Simulation summary

With PBE, we obtain for a neutral Cl vacancy defect in BaHfCCl [R3m, #160] (28-atom cell, chemical potentials of the pure elements) a ΔE$_{f}$ of 3.8 eV.